- AlN(0001) with adsorbed H, reaction Ga(C2H5)3(g) + H* → Ga(C2H5)2* + C2H6(g) (exchange with a surface group; the molecule's C atom bonds to the surface group's H atom, and the rest of the molecule stays on the surface) at a surface Al atom, fractional H surface coverage 0.75, slab supercell with 1.00 nm² surface area per side: r2SCAN+rVV10 (remark: the saddle covers only a later part of the step) ZPE correction to the forward barrier from an intermediate -0.13 eV, zero-point energy correction to the transition-state energy relative to the separated reactants -0.08 eV
- non-crystalline In–Ga–Zn oxide with [In]:[Ga]:[Zn] = 1:3:6, In atom (bonded to 6 O; 3.97 Å from the defect) at an O vacancy (charge +2; the missing O was bonded to 2 Ga and 1 Zn; nearest metals Ga at 2.0 Å, Zn at 2.5 Å, Zn at 3.1 Å, Ga at 3.2 Å and Zn at 3.4 Å): HSE06 on r2SCAN geometries (remark: such values missed their lab check, which had only other elements; a learned potential made the glass; includes a lasting rearrangement of the glass) ¹¹⁵In nuclear quadrupole coupling constant (C_Q) 164 MHz
- amorphous In-Zn oxide (In:Zn = 5:1), O atom (bonded to 3 In; 3.37 Å from the defect) at an O vacancy (charge 0; the missing O was bonded to 3 In; nearest metals In at 1.5 Å, In at 1.9 Å, In at 2.7 Å, In at 2.8 Å and Zn at 2.9 Å): HSE06 on r2SCAN geometries (remark: such values missed their lab check; a learned potential made the glass) NQCC C_Q for ¹⁷O 5.21 MHz
- indium gallium oxide (amorphous, 2 In per 1 Ga), In atom (neighbours O at 2.06, 2.10, 2.16 and 2.16 Å; nearest metal In at 3.18 Å; 2.01 Å from the defect) at an O vacancy (charge +1; the missing O was bonded to 2 In and 1 Ga; nearest metals In at 2.0 Å, Ga at 2.0 Å, In at 2.0 Å, In at 3.5 Å and In at 3.9 Å): LAK on r2SCAN geometries (remark: not checked against measurements; a learned potential made the glass; the structure isn't a minimum in HSE06; it may ionize in a larger cell; the isotropic part lacks core polarization; this form is never the stable one in HSE06) ¹¹⁵In hyperfine tensor average (Axx + Ayy + Azz)/3 1573 MHz, weakest principal hyperfine coupling to the indium-115 nucleus 1528 MHz, ¹¹⁵In A-tensor principal value (middle by absolute value) 1533 MHz, ¹¹⁵In HFCC (largest-magnitude principal component) 1659 MHz
- Ge–Ge bond oxidation in GeH(GeH3)(OH)-GeH3 (a germanium cluster model) by H2SO5 in aqueous solution, 3 extra explicit H2O, preassociated etchant at 1 mol/L, multistep oxidation: ωB97M-V/SMD//B3LYP-D4 (remark: this method missed its lab check; B3LYP-D4 and ωB97M-V disagree, so the saddle may be misplaced; probably too high, as this functional overestimates saddles with a long O-O bond; ωB97M-V's barriers for Ge and SiGe are far above those from measured etch rates) effective activation Gibbs energy at 25 °C (maximum rise above the lowest preceding minimum, reactants included) 104.0 kJ/mol, log10 of the reaction rate per bond in 1/s from the Eyring equation at 25 °C with the preassociated etchant complex at 1 M -5.4
- reconstructed F-terminated amorphous Al2O3, one impact of a neutral 50 eV Ar atom, perpendicular impact 0.1 Å from the topmost atom (F), trajectory 0.07 Å from F at +1.3 Å relative to the top and 0.98 Å from Al at the top, substrate T = 0 K, at the time of greatest force on the projectile: RPBE on r2SCAN geometries (remark: not checked against measurements; one trajectory, not a mean; a learned potential made the glass) E_pot relative to the resting slab plus the isolated projectile 19.60 eV
- atomic Cl coadsorbed with a pre-existing Br adlayer (6.5 atoms nm⁻²) on Si-terminated NbSi2(10-12), supercell area of 1.53 nm²: r2SCAN+rVV10//rev-vdW-DF2 (remark: the same calculation in rev-vdW-DF2 missed its lab check on clean surfaces; the surface itself rearranges) adsorption energy E_ads (negative = bound) -2.98 eV, adsorption energy relative to that on the clean surface (positive = destabilized) 0.84 eV
- CH2NH2(ads) → CH2(ads) + NH2(ads) on η2-phase CuAl(001), Al/Cu-terminated, Miller indices referred to axes b < c < a: harmonic transition-state theory on r2SCAN+rVV10//rev-vdW-DF2 (remark: the same calculation in rev-vdW-DF2 missed its lab check on barriers) log10(k1/s⁻¹), forward step, T = 200 °C -1.3, log10(k1/s⁻¹), forward step, T = 300 °C 1.6, log10(k1/s⁻¹), forward step, T = 400 °C 3.6, log10 of the reverse rate coefficient in s⁻¹ per surface site at 300 °C, for unit coverages of the reacting species -2.0
- non-crystalline In–Ga–Zn oxide with [In]:[Ga]:[Zn] = 3:2:1, In atom (bonded to 4 O and 1 H; to 6 O without the defect; 1.87 Å from the defect) at interstitial H (charge -1; as H on metal; nearest metals Zn at 1.8 Å, In at 1.9 Å, Ga at 2.6 Å, Ga at 3.0 Å and In at 3.0 Å): r²SCAN (remark: such values missed their lab check, which had only other elements; a learned potential made the glass; usually not the lowest form at this charge) ¹¹⁵In nuclear quadrupole coupling constant (C_Q) 157 MHz, quadrupolar asymmetry parameter ηQ 0.86
- a free-standing (111) film of 5 cation layers cut from polar orthorhombic (Pca21) HfO2, polar axis c, with 4 × (O replaced by 2 F) on each face per 45 Å² cell: LDA on r2SCAN+rVV10 geometries (remark: not checked against measurements) vacuum level offset ΔE_vac (positive polar face minus negative polar face) -0.45 eV
- MoCl5 adsorbed on Ge(100)-(2×1) with one OH and one H per dimer, all OH on the same side of the row, molecular adsorption, coverage 0.78 nm⁻²: ωB97M-V//r2SCAN+rVV10 (remark: not checked against measurements; a bond of the surface opens) adsorption energy (negative if bound) -2.17 eV
- interstitial F in amorphous In-Ga-Zn oxide (In:Ga:Zn = 1:4:1), at a site where it rests at charge -1 as a fluoride ion, with F bonded to Ga at 1.94 Å, Ga at 2.19 Å, In at 2.22 Å, Fermi level at the conduction band minimum, against ½F2: HSE (remark: a learned potential made the glass; not checked against measurements; one site in one model; includes a lasting rearrangement of the glass) formation energy at charge -1 -3.11 eV
- Ni(tmeda)Cl adsorbed on Al-terminated Ni2Al3(10-11), tmeda: tetramethylethylenediamine: rev-vdW-DF2 net QTAIM charge on the adsorbate -2.23 e, ΔWF on adsorption, 1.93 nm² per adsorbate -0.80 eV, highest adsorbate normal-mode frequency (harmonic approximation) 3062 cm⁻¹
- gaseous SnCl(OMe), name: chloro(methoxo)tin: binary-encounter-Bethe (BEB) theory on Hartree-Fock orbitals with an ωB97M-V threshold (remark: this method missed its lab check) maximum of the total ionization cross section σ_ion(E) for electron collisions 11.2 Å²
- the gas-phase reaction Ru(dmpd)2 + Si(NH2)4 → Ru(dmpd)(NH2) + Si(NH2)3(CH(C(CH2)(CH3))2), second reactant: a molecular model of an amino group; surface modeled: silicon nitride; dmpd: 2,4-dimethylpentadienyl: ωB97X-D3(BJ) reacting Ru-C bond length in reactant 1 2.15 Å, MBO(Ru–C) for the reacting bond in the first reactant 2.79, atomic charge of Ru in the first reactant from Hirshfeld population analysis 0.38 e, d(Si–N) of the reacting bond in the second reactant 1.72 Å, Mayer bond order in reactant 2 of the Si–N bond involved in the reaction 1.18, Hirshfeld charge on Si in the second reactant 0.46 e
- the reaction SiH2OC(CH3)(CHC(CH3)(O))* → SiHOC(CH3)(CHC(CH3)(O))* + H* on Pt(111): rev-vdW-DF2 (remark: this method missed its lab check; the saddle is mainly another motion than the bond's breaking) intrinsic activation energy of the surface step, from the adsorbed reactant 0.09 eV
- trigonal yttrium oxyfluoride, Cd_Y defect: HSE (remark: the host's gap may be too narrow; not checked against measurements) transition level ε(+/−) measured from the VBM 1.39 eV, transition level ε(+/−) measured down from the CBM 5.25 eV
- interstitial O near the interface of amorphous HfO2 on amorphous In2O3, 1.7 Å into the amorphous HfO2 from interface 2, bonded to 2 In + 1 O at charge +2, bonded to 2 Hf + 1 In at charge -2: TASK (remark: one site in one model; shallow levels aren't counted; includes a wider rearrangement of the stack; the defect moves or rebonds away from this site; its depth differs with its charge) thermodynamically stable charge state with EF at the valence band maximum of amorphous In2O3 2 e, equilibrium defect charge in the n-type limit, EF = EC of amorphous In2O3 -2 e
- indium zinc oxide (amorphous, 1 In per 5 Zn), O atom (neighbours Zn at 1.93 Å (which has 4 O), Zn at 1.96 Å (4 O), Zn at 2.00 Å (4 O), In at 2.15 Å (5 O)), melt-quench model no. 3, without defects: r²SCAN (remark: not checked against measurements; a learned potential made the glass) O 1s binding energy shift in the initial-state approximation, relative to the O mean in the pristine film -0.11 eV
- non-crystalline In–Ga–Zn oxide with [In]:[Ga]:[Zn] = 3:1:1, In atom (bonded to 6 O; 3.76 Å from the defect) at interstitial H (charge -1; as a hydroxyl; nearest metals Ga at 2.5 Å, In at 2.7 Å, Ga at 2.7 Å, In at 2.9 Å and Ga at 3.1 Å): LAK on r2SCAN geometries (remark: such values missed their lab check, which had only other elements; a learned potential made the glass; it may ionize in a larger cell; metals trap two of the electrons, and in HSE06 such forms are almost never as stable as charge +1; includes a lasting rearrangement of the glass) ¹¹⁵In nuclear quadrupole coupling constant (C_Q) 98 MHz
- clean W(110), band of the symmetric W-C stretch of C bonded to O, Ru and three W (mixed with the Ru-C stretch of C bonded to O, Ru and three W; one mode per cell) at the reacting site after the step Ru(dmbd)(CO)3 → Ru(dmbd)(CO)2* + CO* (dmbd = 2,3-dimethylbutadiene), 1.1 nm² surface cell: rev-vdW-DF2 (remark: such values missed their lab check in r2SCAN+rVV10; the product may have lower forms) harm. freq. 597 cm⁻¹
- gallium zinc oxide (amorphous, 1 Ga per 5 Zn), O atom (bonded to 4 Zn; 3.57 Å from the defect) at interstitial H (charge -1; as a hydroxyl; nearest metals Zn at 2.4 Å, Ga at 2.4 Å, Zn at 2.5 Å, Zn at 2.7 Å and Zn at 2.7 Å): LAK on r2SCAN geometries (remark: such values missed their lab check; a learned potential made the glass; metals trap two of the electrons, and in HSE06 such forms are almost never as stable as charge +1; includes a lasting rearrangement of the glass; the sign means little, as η is near 1) NQCC C_Q for ¹⁷O 1.18 MHz
- cubic zinc telluride [F-43m, #216], P_Te defect, most stable geometry for each charge state: HSE (remark: not checked against measurements) ΔE_form at ε_vol = -1.5% (hydrostatic), q = -1, EF at VBM -96 meV, ΔE_form at ε_vol = +1.5% (hydrostatic), q = -1, EF at VBM 91 meV, change in defect formation energy at -2% biaxial strain in the (001) plane for charge state -1, with the Fermi level at the VBM -179 meV, change in defect formation energy at +2% biaxial strain in the (001) plane for charge state -1, with the Fermi level at the VBM 15 meV, formation energy change ΔE_form at the VBM for defect charge -1 (uniaxial stress ∥ [110], -1% strain) -77 meV, formation energy change ΔE_form at the VBM for defect charge -1 (uniaxial stress ∥ [110], +1% strain) 3 meV
- gallium zinc oxide (amorphous, 5 Ga per 1 Zn), Ga atom (with a share of the trapped electrons; neighbours O at 1.87, 1.87 and 1.94 Å; nearest metal Ga at 2.39 Å; 1.63 Å from the defect) at an O vacancy with one H 2.2 Å away (charge -1; as H on metal; the missing O was bonded to 2 Ga and 1 Zn; the metals nearest to the vacant site are Ga at 1.6 Å, Ga at 1.7 Å, Zn at 2.4 Å, Ga at 3.0 Å and Ga at 3.1 Å): HSE06 on r2SCAN geometries (remark: such values missed their lab check; a learned potential made the glass; metals trap two of the electrons) gallium-71 quadrupolar coupling C_Q -22.2 MHz, quadrupolar asymmetry parameter ηQ 0.83
- second transition state for Ti–O bond cleavage in Ti(OH)3-OTi(OH)3 (TiO2 cluster model) by HF in aqueous solution, 3 further explicit waters, etchant at 1 mol/L, a path on which the metal first binds the new group; at this point: Ti-O breaks: B3LYP-D4/C-PCM Ti–O distance to the leaving group 2.835 Å, absolute value of the imaginary frequency 65 cm⁻¹
- bare rutile SnO2(110), ordered monolayer of the phosphonic acid C12H27O3P (R-PO(OH)2 → RPO3H* + H*, R = dodecyl, H* on a surface anion), 4.66 molecules per nm², 2 per cell: rev-vdW-DF2 (remark: this kind of calculation missed its lab check; sensitive to the slab's thickness; not every molecule is bonded to the surface) d_SAM (top uncoated-surface atom to top adsorbate atom, excl. H) 14.7 Å
- titanium-doped Hf0.5Zr0.5O2 in the polar Pca2_1 phase, Ti on 12.5% of cation sites, Hf14Zr14Ti4O64 SQS (one configuration), (001) film strained biaxially by -2%, collective polarization reversal, o-t-o path: r²SCAN (remark: not checked against measurements) energy barrier to polarisation reversal, ΔEb 72.0 meV per formula unit, relative energy of the reversed state (initial state = 0, dopants not redistributed) 3.1 meV per formula unit, spontaneous polarisation along c, taken as half the switched charge 60.1 μC/cm²
- Si-O bond rupture in the Si(CF3)(OH)2-OSiH3 model cluster by water in aqueous solution, representing a low-k film or a silane monolayer, associative route in pure H₂O, 3 explicit waters in addition to the reactants: ωB97M-V/C-PCM//B3LYP-D4 (remark: this method missed its lab check; the change with temperature is unreliable) log10 of the pseudo-first-order Eyring rate constant per bond in s⁻¹ at 80 °C in pure water 3.8, log10 of the pseudo-first-order Eyring rate constant per bond in s⁻¹ at 160 °C in pure water 3.6
- non-crystalline In–Ga–Zn oxide with [In]:[Ga]:[Zn] = 5:1:3, Zn atom (bonded to 4 O; 2.65 Å from the defect) at interstitial H (charge -1; as a hydroxyl; nearest metals Zn at 2.6 Å, In at 2.6 Å, Ga at 2.6 Å, Zn at 2.6 Å and Ga at 2.7 Å): LAK on r2SCAN geometries (remark: such values missed their lab check; a learned potential made the glass; it may ionize in a larger cell; metals trap two of the electrons, and in HSE06 such forms are almost never as stable as charge +1; includes a lasting rearrangement of the glass) nuclear quadrupole coupling constant C_Q of ⁶⁷Zn 24.7 MHz
- monoclinic gallium(III) oxide, Li_Ga-Sn_Ga pair, most stable geometry for each charge state: DD-r2SCAN (remark: not checked against measurements) defect relaxation volume in charge state -1 at EF = E_VBM 8.2 Å^3, ΔV_rel (q = -1, EF = EC) 1.0 Å^3, dΔE_f/dε for (001) in-plane biaxial strain (positive in tension), q = -1, εF = 0 at the VBM -135 meV/%, dE^f/dε under [100] uniaxial tension, charge state -1, EF = EV -30 meV/%
- adsorbed Pt monomer at a type-B step (triangular microfacet) on Ru(0001): GGA-PBEsol (remark: the same calculation in r2SCAN+rVV10 missed its lab check on barriers) migration barrier on the upper terrace, by hopping 0.334 eV, edge-diffusion activation barrier at the lower step edge (hop mechanism) 0.730 eV, Ea for step descent by hopping (initial state at the upper step edge) 0.446 eV, additional step-edge barrier for hopping down, taken as descent saddle energy minus terrace saddle energy 0.151 eV, downhill exchange barrier at the step, from the upper edge 0.907 eV, saddle-point energy for step descent by exchange relative to the terrace-diffusion saddle point 0.612 eV
- non-crystalline In–Ga–Zn oxide with [In]:[Ga]:[Zn] = 2:1:3, O atom (of a hydroxyl; neighbours Zn at 2.06 Å (which has 4 O), In at 2.28 Å (5 O), In at 2.38 Å (5 O); H at 0.981 Å; 0.98 Å from the defect) at interstitial H (charge +1; as a hydroxyl; nearest metals Zn at 2.4 Å, In at 2.7 Å, In at 2.7 Å, Zn at 2.9 Å and Zn at 3.0 Å), broadening of 1 eV, energy axis shifted so the ZnO peak matches experiment: LAK with a full core hole on r2SCAN geometries (remark: such values missed their lab check; a learned potential made the glass) O K-edge absorption onset at a cross section of 0.25 Mb 533.49 eV, O K-edge XAS centroid (528–548 eV) 539.06 eV, O K-edge XAS peak position (1st of 2 peaks) 535.2 eV, energy of the 2nd of 2 peaks in the O K-edge XANES 538.0 eV